Relaxed structures from a DFT study of an O vacancy near the interface of Al2SiO5 on GaN(0001)

They can include metastable forms and reference structures, such as a clean host or a free molecule. Learned potentials proposed many of the starting structures, and made any amorphous part.

A periodic cell (Al60Ga150H8N150O151Si30), relaxed in HSE06:
549
Lattice="11.037 11.47 0 -11.92 11.47 0 0.5053 -0.5656 23.5528" pbc="T T T"
N -8.336 12.399 0.042
N 3.143 12.397 0.039
N 0.468 1.666 0.069
N 2.699 3.963 0.096
N -3.405 5.555 0.083
N -1.198 7.85 0.074
N -4.244 8.608 0.054
N 7.236 8.603 0.057
N -10.486 10.14 0.052
N 0.993 10.139 0.051
N -2.101 10.875 0.083
N 9.379 10.873 0.084
N 0.024 13.135 0.064
N 2.252 15.436 0.1
N -3.845 17.023 0.082
N -1.638 19.317 0.076
Ga 3.64 7.533 0.546
Ga -3.466 12.2 0.494
Ga 8.016 12.199 0.498
Ga -6.537 12.965 0.502
Ga 4.941 12.967 0.498
Ga 7.131 15.204 0.549
Ga 3.193 19.009 0.546
Ga 1.423 5.298 0.641
Ga -1.606 6.01 0.623
Ga -4.787 6.827 0.63
Ga -5.63 9.839 0.57
Ga 5.848 9.833 0.57
Ga -8.666 10.563 0.608
Ga 2.816 10.557 0.602
Ga -4.348 15.203 0.55
Ga -7.407 15.983 0.588
Ga 4.066 15.989 0.585
Ga 0.978 16.772 0.643
Ga -2.051 17.48 0.63
Ga -5.226 18.293 0.636
Ga -0.794 3.004 0.653
Ga 0.586 8.333 0.665
Ga -2.545 9.086 0.731
Ga -11.814 11.383 0.726
Ga -0.336 11.383 0.725
Ga -9.678 13.666 0.703
Ga 1.798 13.664 0.699
Ga -1.239 14.471 0.653
Ga 0.144 19.804 0.666
Ga -2.986 20.553 0.732
N -3.881 3.741 2.516
N -7.864 7.565 2.539
N 3.618 7.56 2.54
N -5.632 9.886 2.534
N 5.846 9.881 2.533
N -3.453 12.163 2.478
N 8.027 12.161 2.481
N -6.523 12.918 2.482
N 4.954 12.917 2.479
N -4.323 15.21 2.516
N -0.791 2.981 2.598
N 1.429 5.295 2.59
N -1.653 6.041 2.577
N -4.757 6.812 2.586
N 0.562 8.334 2.596
N -2.533 9.103 2.646
N -8.722 10.622 2.566
N 2.756 10.618 2.562
N -11.826 11.381 2.641
N -0.349 11.381 2.641
N -9.627 13.665 2.625
N 1.847 13.663 2.622
N -1.235 14.45 2.596
N -7.407 15.967 2.556
N 4.068 15.97 2.555
N 0.983 16.767 2.59
N -2.097 17.51 2.581
N -5.199 18.278 2.589
N 0.119 19.805 2.596
N -2.975 20.571 2.646
Ga -2.57 2.469 3.177
Ga 2.756 3.999 3.207
Ga -0.335 4.768 3.22
Ga -3.435 5.526 3.184
Ga -6.535 6.29 3.174
Ga 4.946 6.285 3.184
Ga 1.885 7.063 3.24
Ga -1.206 7.819 3.237
Ga -4.325 8.596 3.21
Ga 7.154 8.592 3.212
Ga -7.399 9.343 3.184
Ga 4.079 9.339 3.183
Ga -10.476 10.118 3.243
Ga 1.001 10.117 3.242
Ga -2.133 10.904 3.232
Ga 9.348 10.9 3.229
Ga -5.206 11.663 3.18
Ga 6.272 11.658 3.171
Ga -8.272 12.4 3.209
Ga 3.201 12.396 3.2
Ga -3.014 13.939 3.183
Ga -6.085 14.699 3.174
Ga 5.391 14.699 3.164
Ga 2.308 15.468 3.2
Ga -0.781 16.235 3.224
Ga -3.877 16.993 3.193
Ga 1.441 18.534 3.24
Ga -1.648 19.287 3.24
Ga 0.528 1.703 3.257
Ga 0.082 13.173 3.259
N -2.556 2.464 5.133
N -3.431 5.525 5.141
N -6.532 6.29 5.132
N 4.947 6.285 5.141
N 4.071 9.349 5.145
N -7.406 9.353 5.147
N -5.201 11.658 5.142
N 6.277 11.652 5.132
N -3 13.935 5.136
N -6.083 14.701 5.13
N 5.392 14.7 5.123
N -3.873 16.991 5.146
N 0.539 1.697 5.2
N 2.751 3.991 5.164
N -0.333 4.761 5.164
N 1.87 7.063 5.184
N -1.211 7.83 5.182
N -4.324 8.596 5.162
N 7.155 8.592 5.161
N -10.49 10.123 5.187
N 0.986 10.123 5.188
N -2.119 10.897 5.177
N 9.363 10.893 5.172
N -8.282 12.406 5.167
N 3.188 12.401 5.158
N 0.091 13.168 5.203
N 2.301 15.459 5.157
N -0.779 16.226 5.167
N 1.427 18.532 5.182
N -1.652 19.299 5.183
Ga 0.094 -0.089 5.831
Ga 2.313 2.212 5.817
Ga -0.793 2.978 5.788
Ga -3.882 3.738 5.766
Ga 4.521 4.504 5.796
Ga 1.436 5.271 5.799
Ga -1.662 6.037 5.778
Ga -4.771 6.8 5.765
Ga 6.711 6.795 5.779
Ga -7.835 7.568 5.795
Ga 3.647 7.565 5.801
Ga 0.557 8.342 5.828
Ga -2.554 9.104 5.795
Ga 8.923 9.099 5.796
Ga -5.649 9.873 5.793
Ga 5.829 9.865 5.791
Ga -8.722 10.623 5.822
Ga 2.756 10.618 5.821
Ga -0.35 11.383 5.835
Ga -3.441 12.17 5.814
Ga 8.038 12.16 5.795
Ga -6.523 12.936 5.804
Ga 4.949 12.924 5.779
Ga 1.866 13.679 5.812
Ga -1.244 14.447 5.806
Ga -4.322 15.206 5.79
Ga 4.068 15.98 5.771
Ga 0.987 16.74 5.797
Ga -2.106 17.504 5.786
Ga 0.114 19.813 5.828
N -0.787 2.978 7.738
N -3.881 3.734 7.721
N 1.437 5.272 7.746
N -1.651 6.038 7.722
N -4.776 6.794 7.715
N 6.705 6.793 7.723
N -7.834 7.561 7.739
N 3.645 7.561 7.746
N -2.549 9.098 7.747
N 8.927 9.097 7.746
N -5.655 9.872 7.749
N 5.823 9.868 7.744
N 8.049 12.159 7.744
N 4.937 12.93 7.727
N -4.318 15.203 7.732
N 4.06 15.981 7.724
N 0.993 16.743 7.743
N -2.09 17.508 7.721
N 0.085 -0.094 7.794
N 2.302 2.207 7.784
N 4.518 4.501 7.75
N 0.567 8.357 7.78
N -8.733 10.622 7.784
N 2.746 10.614 7.785
N -0.358 11.376 7.799
N -3.432 12.17 7.763
N -6.532 12.947 7.754
N 1.858 13.672 7.78
N -1.241 14.446 7.756
N 0.128 19.83 7.778
Ga -3.431 5.534 8.309
Ga -4.324 8.576 8.347
Ga 6.27 11.662 8.347
Ga 0.52 1.698 8.389
Ga -2.547 2.474 8.371
Ga 2.761 4.005 8.399
Ga -0.326 4.76 8.356
Ga -6.535 6.28 8.398
Ga 4.949 6.278 8.408
Ga 1.89 7.056 8.388
Ga -1.206 7.826 8.357
Ga 7.153 8.573 8.361
Ga -7.417 9.328 8.415
Ga 4.068 9.325 8.428
Ga -2.139 10.877 8.426
Ga 9.345 10.868 8.42
Ga -5.208 11.671 8.362
Ga -8.277 12.401 8.412
Ga 3.194 12.392 8.407
Ga 0.072 13.172 8.396
Ga -3.007 13.962 8.449
Ga -6.063 14.731 8.449
Ga 5.377 14.715 8.358
Ga 2.308 15.472 8.386
Ga -0.774 16.229 8.359
Ga -3.87 16.99 8.351
Ga 1.446 18.527 8.384
Ga -1.649 19.294 8.356
Ga -10.491 10.14 8.469
Ga 0.987 10.138 8.467
N -3.412 5.547 10.239
N -3.835 17.027 10.246
N -2.537 2.493 10.332
N -0.317 4.755 10.308
N 1.893 7.051 10.32
N -1.172 7.809 10.295
N -4.334 8.557 10.285
N 7.138 8.573 10.297
N -5.225 11.684 10.297
N 6.262 11.693 10.274
N 5.37 14.731 10.307
N -0.749 16.224 10.31
N 1.458 18.522 10.318
N -1.602 19.298 10.286
N 0.493 1.694 10.354
N 2.737 4.005 10.368
N 4.939 6.255 10.366
N -7.42 9.295 10.368
N 4.063 9.295 10.383
N -2.18 10.857 10.403
N 9.304 10.864 10.398
N -8.29 12.391 10.377
N 3.194 12.385 10.378
N 0.064 13.164 10.361
N -2.981 13.952 10.401
N -6.07 14.739 10.397
N 2.3 15.469 10.355
N 4.498 17.725 10.36
N -10.502 10.175 10.487
N 0.974 10.169 10.482
Ga -3.887 3.791 10.848
Ga -1.652 6.04 10.846
Ga -5.641 9.866 10.846
Ga -2.092 17.518 10.827
Ga 2.276 2.205 10.877
Ga -4.764 6.777 10.894
Ga 6.733 6.762 10.873
Ga 0.582 8.32 10.936
Ga 5.842 9.875 10.898
Ga 4.956 12.933 10.935
Ga -6.522 12.96 10.941
Ga 1.842 13.673 10.884
Ga 0.991 16.766 10.944
Ga 0.141 19.792 10.934
Ga -0.786 3.007 10.97
Ga 4.514 4.493 11.044
Ga 1.43 5.299 10.956
Ga -2.568 9.019 10.981
Ga 8.908 9.016 10.985
Ga -0.442 11.408 11.022
Ga 11.037 11.408 11.04
Ga -3.495 12.198 10.977
Ga 7.992 12.185 10.954
Ga -1.237 14.475 10.975
Ga 4.053 15.971 11.034
Ga -7.842 7.521 11.106
Ga 3.64 7.511 11.107
Ga -8.665 10.602 11.097
Ga 2.811 10.592 11.106
Ga -4.272 15.305 11.355
H -2.455 8.674 12.471
H -2.889 20.148 12.476
O -5.49 10.162 12.608
O 5.982 10.308 12.62
O 2.181 2.094 12.743
O -3.929 3.838 12.699
O -1.697 5.685 12.696
O -4.634 6.444 12.696
O 0.961 8.179 12.747
O -2.026 17.276 12.704
O -5.076 17.922 12.685
O 0.53 19.641 12.745
O 7.885 12.561 12.825
O -6.598 13.093 12.847
O 5 13.286 12.8
O 1.784 13.557 12.752
O -0.415 0.38 12.899
O -0.407 3.163 12.884
O 4.157 4.111 12.928
O 1.17 5.447 12.86
O 3.554 7.055 12.884
O -8.182 10.468 12.873
O 3.286 10.485 12.881
O -0.848 11.843 12.891
O -3.679 12.343 12.893
O -0.808 14.643 12.882
O 3.717 15.629 12.91
O 0.789 16.907 12.852
O 3.143 18.569 12.894
Al 6.655 13.736 13.413
Al -3.648 17.021 13.434
Al 0.573 1.783 13.518
Al -0.358 4.836 13.485
Al -3.294 5.423 13.496
Al 0.159 13.254 13.507
Al -0.75 16.321 13.462
Al -8.14 13.716 13.606
Al 3.413 13.702 13.601
Al 2.152 6.631 13.788
Al -5.16 12.739 13.811
Al 1.728 18.122 13.774
Al -2.379 11.564 13.873
Al 9.041 11.664 13.877
O -3.344 9.996 14.05
O 8.131 10.1 14
Si -4.999 9.938 14.069
Si 6.446 10.066 14.101
Si 0.568 8.807 14.177
Si 0.112 20.263 14.173
Al -5.124 7.021 14.322
Al 6.36 7.036 14.302
Si 4.282 4.743 14.447
O 1.34 10.19 14.45
Si -8.625 10.802 14.362
Si 2.864 10.808 14.382
Si 3.838 16.221 14.438
O -0.971 8.89 14.462
O -10.127 10.162 14.456
O -1.42 20.362 14.461
O -3.354 7.015 14.645
O -3.772 18.528 14.612
O 5.96 8.642 14.661
O -8.536 12.368 14.663
O 2.984 12.378 14.669
O 5.547 5.598 14.841
O -5.543 8.623 14.774
Al 8.843 8.658 14.838
O -3.168 15.957 14.76
O 5.125 17.043 14.843
O -2.702 4.477 14.86
Al -2.598 8.573 14.889
O -5.468 11.266 14.948
O -4.877 13.904 15.016
O 2.952 5.495 15.098
O 1.157 7.525 15.073
O 6.668 13.876 15.086
O -7.853 14.707 15.145
O 3.652 14.715 15.129
O 2.523 16.98 15.093
O 0.705 18.978 15.064
O 0.757 1.723 15.193
O 6.035 11.183 15.16
O 0.273 13.149 15.185
O -0.729 16.697 15.249
O -0.28 5.247 15.266
O -2.291 12.164 15.449
O 9.264 12.228 15.457
O -7.871 10.307 15.809
O 3.557 10.287 15.836
Si -1.709 4.756 16.025
Si -2.189 16.215 15.952
Al 0.116 6.745 16.437
O -2.793 9.222 16.438
O 8.638 9.259 16.408
Al -0.342 18.196 16.421
Si -5.247 13.939 16.546
Al 1.076 0.822 16.566
Al -6.301 11.116 16.607
Al 5.178 11.091 16.647
Al 0.645 12.29 16.571
Si 6.235 13.903 16.582
Al 3.197 13.858 16.735
O -1.369 3.369 16.845
O -6.596 12.978 16.787
O 4.872 12.981 16.838
Al -8.314 13.878 16.751
O -1.851 14.808 16.761
O -1.781 6.115 16.948
O -10.687 10.575 16.864
O 0.785 10.576 16.879
O 1.329 14.964 16.91
Al 2.339 16.497 16.947
O -2.249 17.55 16.915
O 1.789 3.496 16.966
Al 2.792 5.042 16.963
Al 9.049 12.818 17.011
Al -2.424 12.862 16.968
O -5.322 15.376 17.206
O 6.149 15.35 17.23
O -9.221 12.444 17.306
O 2.257 12.448 17.31
O 1.475 6.172 17.422
O -0.298 8.144 17.4
Al -8.804 10.633 17.371
Al 2.668 10.633 17.389
O 1.028 17.633 17.406
O -0.743 19.604 17.38
O -4.142 13.102 17.49
O 7.339 13.082 17.537
Al -0.229 14.712 17.605
Al 0.237 3.234 17.679
O 3.893 6.6 17.699
O -4.759 6.751 17.709
O 6.707 6.767 17.731
O -4.941 10.182 17.657
O 3.551 15.341 17.747
O 3.455 18.07 17.684
O 4.015 3.877 17.751
Si -3.327 9.72 17.817
Si 8.157 9.698 17.826
O 6.547 10.131 17.769
O -0.628 12.861 17.839
O -0.166 1.382 17.869
Si -0.032 20.881 17.947
Si 0.405 9.423 17.97
Al -3.049 6.735 18.224
O -9.434 9.041 18.16
O 2.033 9.051 18.197
O -7.247 10.812 18.178
O 4.223 10.795 18.207
O -2.568 11.2 18.233
O 8.935 11.186 18.235
Al -3.49 18.188 18.207
Al 1.974 18.776 18.437
Si -6.146 6.893 18.499
Si 5.322 6.891 18.524
Al 2.418 7.317 18.457
Al 5.103 15.546 18.6
Al -6.355 15.553 18.597
O 8.456 8.427 18.794
O -3.091 8.459 18.815
O -0.632 15.576 19.045
O -0.157 4.099 19.128
O -6.462 8.318 19.211
Al 5.449 10.05 19.215
Al -6.015 10.068 19.179
O -0.24 10.207 19.189
Al -1.174 11.633 19.233
Al 10.325 11.611 19.247
O -0.658 21.657 19.181
O -2.628 5.32 19.27
O 4.973 8.297 19.266
O -3.09 16.776 19.26
Al -4.381 13.19 19.369
Al 7.098 13.205 19.401
O -2.763 14.011 19.435
O -2.312 2.55 19.454
O 4.939 17.062 19.542
O 5.382 5.581 19.552
O -5.722 14.276 19.626
O 5.75 14.287 19.648
Si -2.146 15.555 19.623
Si -1.699 4.091 19.65
O -4.826 11.528 19.934
O 6.658 11.554 19.984
O 1.628 18.427 20.045
O 2.07 6.956 20.06
O -0.786 0.901 20.894
O -1.229 12.378 20.886
O -6.136 10.021 21.057
O 5.353 10.011 21.075
O -1.757 15.277 21.246
O 1.422 2.57 21.326
O -1.332 3.815 21.278
O 2.324 4.727 21.328
O -2.088 7.317 21.311
O 8.033 9.836 21.348
O -3.448 9.853 21.347
O -10.185 11.094 21.312
O 1.299 11.095 21.312
O -4.259 13.427 21.326
O 7.227 13.467 21.345
O 0.976 14.046 21.329
O 1.884 16.202 21.328
O -2.528 18.768 21.317
O -5.137 7.507 21.359
O 6.351 7.488 21.359
O -8.558 9.039 21.375
O 2.925 9.038 21.38
O -7.309 14.088 21.412
O 4.166 14.097 21.424
Al -2.035 2.149 21.527
Al -5.821 5.885 21.512
Al 5.666 5.868 21.519
O 0.292 6.032 21.488
Si 2.414 6.357 21.509
O 4.05 6.677 21.512
Al 4.606 8.432 21.55
O 0.234 8.649 21.464
Si -4.734 10.796 21.468
Si 6.754 10.789 21.482
Al -2.48 13.616 21.517
Si -5.679 14.397 21.514
Si 5.797 14.414 21.518
O -5.228 15.939 21.496
O 6.24 15.959 21.503
O -0.142 17.501 21.486
Si 1.967 17.833 21.499
O 3.603 18.163 21.502
O -0.21 20.117 21.468
Al 0.469 4.236 21.605
Al -6.876 8.45 21.563
Al 0.03 15.707 21.624
Al -3.555 8.14 21.709
Al 7.928 8.124 21.714
Al 0.832 0.994 21.766
Al 3.053 3.207 21.806
Si -9.963 9.592 21.832
Si 1.519 9.592 21.831
Al 0.39 12.463 21.76
Al 2.609 14.682 21.809
Si -0.604 7.32 21.872
Si -1.045 18.786 21.875
H -2.939 5.005 22.617
H -1.589 10.228 22.62
H 9.889 10.226 22.621
H -7.885 11.833 22.577
H 3.594 11.832 22.574
H -3.379 16.476 22.616
N -4.749 11.129 23.245
N 6.736 11.127 23.252
N -2.01 1.935 23.427
N 2.316 6.525 23.381
N -2.454 13.407 23.417
N -5.602 14.157 23.414
N 5.873 14.164 23.42
N 1.873 17.998 23.378
N 0.213 4.174 23.532
N -6.009 5.722 23.536
N 5.476 5.713 23.536
N -6.852 8.748 23.51
N 4.629 8.739 23.507
N -0.233 15.644 23.537
